MnTiF6 [Fm-3m], +2% uniaxial strain along [111] by MACE-MPA-0 (machine-learned potential) => energy relative to the unstrained cell 0.760 meV/atom, uniaxial stress, positive in tension 0.758 GPa
WZ InP, -1.5% isotropic strain within the (10-10) plane by Vashishta (force field) => energy relative to the unstrained cell 4.112 meV/atom, mean in-plane stress, positive in tension -1.626 GPa